Calculated properties

Crystal	Symmetry	System	Method	Remark	Result
cubic In₂O₃	-	complex formed by fluorine on the oxygen site and carbon on the oxygen site, charge -1, C1 symmetry, local vibrational mode: the highest of 3	PBEsol at r²SCAN's lattice	its lab check passed, but had no case like this	wave number within the harmonic approximation 724 cm⁻¹
In–P bond scission in In(OH)₂(H₂O)-PH₂, a molecular model of InP, via acidic hydrolysis with H₃O⁺ in water	-	1 extra explicit H2O, 1 M etchant, hydrolysis	ωB97M-V/C-PCM//B3LYP-D4	this method missed its lab check; includes the metal's uptake of water; the metal may hold too few waters; with so few waters the separated reactants lie too high, so the etchant seems too reactive	G(reactant complex) − G(separated reactants) at 25 °C -81.8 kJ mol⁻¹; Gibbs energy of TS1 with respect to the separated reactants at 25 °C, step with 2 H transfers 35.2 kJ mol⁻¹; G(intermediate) − G(separated reactants) at 25 °C (bond intact, no new metal-bound group other than water) -43.2 kJ mol⁻¹; ΔG‡(TS2) with respect to the separated reactants for In–P bond scission at 25 °C -15.9 kJ mol⁻¹; ΔG_PC relative to isolated reactants (T = 25 °C) -14.5 kJ mol⁻¹
bare β-Si3N4(10-10)	-	surface Si atom (bonded to 3 N, and to N of the adsorbate; 0.4 Å above the adsorbate-free surface's top heavy atom; one of 2 alike) beside intact adsorbed Hf(NMe2)4, coverage 0.76 per nm²	HSE06 ΔSCF on r²SCAN+rVV10 geometries	its lab check passed, but had no case like this; at best metastable, as a reacted form is lower; a bond of the surface opens	Si 2p3/2 BE (vs. E_vac of the adsorbate-free surface, one-point calibration to experiment) 108.05 eV; E_B(Si 2p3/2) − E_B(substrate Si 2p3/2) 0.62 eV
zinc-blende Si₀.₅Ge₀.₅	#216	complex formed by hydrogen in an interstitial position and a silicon vacancy defect, ordered compound, not a random alloy, M_tot(q = 0) = 1 μB, M_tot(q = -1) = 2 μB	HSE	the spin is unsure	ΔQ (0/-1) 3.86 amu^½ Å; max. atomic displacement, 0/-1 0.22 Å
diamond (C)	-	complex formed by a substitutional magnesium atom and a substitutional boron atom, charge +1, spin 1, about C3v symmetry, nucleus: C with 4 C at 1.50 to 1.56 Å, 1.5 Å from the atom with the most spin, mean of 6 alike	r²SCAN on HSE06 geometries	in a test radical the isotropic part was over 25% off the all-electron value	A_iso(¹³C) -5.06 MHz; b(¹³C) (where A∥ = a + 2b) 1.57 MHz
cubic Dy₂O₃	-	iron in an interstitial position	r²SCAN	-	Bader charge of the Fe atom in charge state +5 1.85 e; Bader charge of the Fe atom in charge state +3 1.59 e; Bader charge of the Fe atom in charge state +2 1.25 e; Bader charge of the Fe atom in charge state +1 0.80 e; Bader charge of the Fe atom in charge state 0 0.35 e; Bader charge of the Fe atom in charge state -1 -0.13 e
amorphous oxide with a metal composition of In:Ga:Zn = 10:1:1	-	H atom (neighbours Zn at 1.54 Å (which has 3 O), Ga at 1.83 Å (4 O); nearest O at 2.22 and 2.55 Å) at an O vacancy with one H 3.3 Å away (charge -1; as H on metal; the missing O was bonded to 2 Ga and 1 Zn; the metals nearest to the vacant site are Ga at 1.6 Å, In at 2.0 Å, Ga at 2.2 Å, Zn at 3.3 Å and In at 3.7 Å)	r²SCAN	such values missed their lab check, which had only other elements; a learned potential made the glass; it may ionize in a larger cell; metals trap two of the electrons, and in HSE06 such forms are almost never as stable as charge +1; includes a lasting rearrangement of the glass	²H quadrupolar coupling constant (C_Q) 0.084 MHz; electric field gradient asymmetry parameter 0.28
monoclinic Ga₂O₃	-	complex formed by a gallium vacancy defect and tin on the gallium site, charge 0, spin 1, on the Ga site with 4 O at a mean 1.84 Å and the Ga site with 4 O at a mean 1.84 Å, about C2h symmetry, nucleus: O with 4 Ga at 1.88 to 2.10 Å, 2.77 Å from the atom with the most spin, mean of 4 alike	PBEsol on HSE06 geometries	-	¹⁷O A_iso -0.75 MHz; electron–nuclear dipolar coupling constant T for ¹⁷O (A∥ = A_iso + 2T) -3.67 MHz; e²qQ/h for ¹⁷O -2.14 MHz; Voronoi spin population of the atom 0.042 electrons
8-formula-unit BaTiO₃ perovskite supercell with 1 C substituted for Ti	-	R3m symmetry, cell clamped at its zero-stress size and shape, pseudocubic a ≤ b ≤ c, single domain, T = 0 K	GGA-PBEsol	the same calculation in r2SCAN+rVV10 missed its lab check; functionals give different forms of the perovskite cell; the cell is polar, so this may be a frozen ferroelectric's response	lowest principal static dielectric constant 33.1; middle eigenvalue of ε_static 54.1; largest eigenvalue of the static dielectric tensor 54.1
the reaction CH3CH(CH3)O* → CH3CH(CH2)O* + H* on Si/Ti-terminated Ti5Si3(0001)	-	-	RPBE//rev-vdW-DF2	not checked against measurements; the program warned about an electronic state	reaction energy for separately adsorbed reactants and products -0.36 eV
non-crystalline ZnSnO₃	-	reaction Sn-O + HF → Sn-F + H-O of one molecule with one Sn-O bond, reactant geometry, molecule beside one Sn–O bond (2.05 Å) picked for low saddle-point energy, attacked Sn bound to 6 O, leaving O shared by 3 Sn, angles of 109° and 144° with this bond	r²SCAN+rVV10	a learned potential made the glass	distance between the attacked Sn and the leaving O 2.04 Å; Sn–F_mol distance at the attacked Sn 2.86 Å; separation between the incoming molecule's F and the transferred H 1.01 Å; O···H distance (leaving atom to transferred atom) 3.36 Å
Si(111), with one OH on each top Si atom	-	ordered monolayer of the silanetriol C18H40O3Si (O-H* + R-Si(OH)3 → O-Si(OH)2R* + H2O, R = octadecyl), 3.91 molecules per nm², 2 per cell	rev-vdW-DF2	the silanes aren't cross-linked	count of tail torsion angles in the gauche state 0 per cell; mean molecule–substrate bond count 1 per molecule; average Si(molecule)–O(surface) bond distance 1.65 Å
amorphous oxide with a metal composition of In:Ga:Zn = 1:3:2	-	O atom (bonded to 2 Ga and 1 Zn; 3.69 Å from the defect) at interstitial H (charge -1; as a hydroxyl; nearest metals Ga at 2.4 Å, Zn at 2.4 Å, In at 2.7 Å, Ga at 3.0 Å and Ga at 3.0 Å)	r²SCAN	such values missed their lab check; a learned potential made the glass; metals trap two of the electrons, and in HSE06 such forms are almost never as stable as charge +1	C_Q (e²qQ/h) of ¹⁷O 4.94 MHz; electric field gradient asymmetry parameter 0.43
2H-MoTe2 (P63/mmc) with N on 2.08% of the Te sites (5.4×10²⁰ cm⁻³)	-	bulk layered crystal, periodic array of neutral dopants, at the undoped r2SCAN+rVV10 lattice, no spin-orbit coupling	LAK on r²SCAN+rVV10 geometries	not checked against measurements; its carriers are neither clearly free nor bound; the valence band edge is ill-defined	calculated center of gravity of the majority-spin in-gap impurity band relative to the valence-band maximum 0.07 eV; calculated bottom of the majority-spin impurity band in the band gap, measured from the valence band maximum -0.03 eV; calculated top of the majority-spin in-gap impurity band relative to the VBM 0.17 eV; proportion of majority-spin in-gap impurity band states occupied by electrons 97 %; degree of localisation on N of the majority-spin impurity band in the gap 7 %; contribution of the atoms neighboring N to the majority-spin in-gap impurity band 15 %
one Pd atom filling a single Co vacancy 3.0 Å beneath the Co/Si-terminated (100) facet of CoSi	-	-	BEEF-vdW on rescaled rev-vdW-DF2 geometries	the same calculation in rev-vdW-DF2 missed its lab check on pure metals	energy change on moving the impurity to this site from an equivalent site 4.3 Å below the surface -0.12 eV
an adatom of Cu on free-standing monolayer 1T-PtSe2	-	-	HSE	at one charge the adatom has sunk in, nearly as a split interstitial; such values missed their lab check	trap level E_t − E_v (0/−1) 1.64 eV; trap depth E_c − E_t (0/−1) 0.34 eV; ε(0/-1) − E_vac -4.49 eV
the reaction H2* + F* → HF* + H* on Si-terminated ZrSi2(021) (axes c < a < b)	-	-	harmonic transition-state theory on r²SCAN+rVV10//rev-vdW-DF2	the same calculation in rev-vdW-DF2 missed its lab check on barriers	log10 of the forward rate coefficient in s⁻¹ per surface site at 200 °C, for unit coverages of the reactants 0.4; log10 of the forward rate coefficient in s⁻¹ per surface site at 300 °C, for unit coverages of the reactants 2.6; log10 of the forward rate coefficient in s⁻¹ per surface site at 400 °C, for unit coverages of the reactants 4.1; lg(k_rev/s⁻¹) at 300 °C, site-normalised, unit coverages 7.8
amorphous Ga-Zn mixed oxide with a molar Ga-to-Zn ratio of 1:1	-	O atom (neighbours Zn at 1.90 Å (which has 4 O), Zn at 1.91 Å (4 O), Zn at 1.93 Å (4 O)), sample 6, generated by quenching, no defect introduced, smeared by 1 eV, energy axis anchored to the peak position measured for ZnO	r²SCAN with half a core hole	such values missed their lab check; a learned potential made the glass	E_peak (O K-edge XAS, peak 5 of 5) 545.8 eV
monoclinic ZrO₂	-	calcium on the zirconium site, charge -1, spin 1/2, about C1 symmetry, nucleus: Ca with 7 O at 2.21 to 2.42 Å, part of the defect, 2.28 Å from the atom with the most spin	HSE	this charge is never the stable one	quadrupole coupling constant e²qQ/h of ⁴³Ca -1.57 MHz; asymmetry parameter η 0.52; Voronoi spin population of the atom -0.003 electrons; PAW-sphere s spin population of the atom -0.001 electrons; d-orbital spin population in the atom's PAW sphere -0.002 electrons
H_i in a-SnO₂	-	-	HISS	a learned potential made the glass; not checked against measurements; some of its traps are shallow in r2SCAN, and may ionise in a larger cell	σ over samples of E(+1/-1), each charge state at its most stable site 0.23 eV
otherwise H-covered 4H-SiC(11-20)	-	reaction H(g) + SiH2Cl* → SiH2* + HCl(g) (abstraction by a radical) at a surface Si atom, a neighbouring C bears H, 1.07 nm² cell	r²SCAN+rVV10	not checked against measurements; the reference surface relaxed to a lower form	ΔE_ads before reaction (negative if bound) -0.03 eV; energy of the separated products relative to the separated reactants 0.01 eV
Ga_As point defect close to the Al₂O₃/GaAs(001) interface, As-terminated on the GaAs side	-	1.5 Å into the GaAs from interface 2, the lower As-terminated (001) face of GaAs against Al2O3, at a site bonded to 1 Al + 1 As + 2 Ga	TASK	one site in one model; includes a wider rearrangement of the stack; not converged with the cell's size; the same calculation in HSE06 missed its lab check	thermodynamic charge transition level ε(+2/0) referenced to the GaAs valence band maximum 0.08 eV
the reaction EtCpH* → (EtCp)* + H* on Si-terminated NiSi2(111) precovered with 13.0 Si per nm²	-	1.15 nm² cell, EtCpH: 1-ethylcyclopentadiene	harmonic transition-state theory on rev-vdW-DF2	this method missed its lab check on clean surfaces' barriers; the barrier may be too high, as the path starts above the reactants' lowest state; the surface itself rearranges	log10 of the reactive sticking coefficient at 300 °C -2.0
rutile TiO₂ with 1 Ga_Ti and 1 Li_i per 16-f.u. cell	-	minimum-energy configuration among those examined, no residual stress, sp. gr. Cm	GGA-PBEsol	not checked against measurements; the rutile cell can't hold a distortion that may lower it	frequency of the lowest optical mode at Γ in the 49-atom cell without LO-TO splitting 77 cm⁻¹; highest Γ-point optical phonon frequency (49-atom cell, without LO-TO splitting) 812 cm⁻¹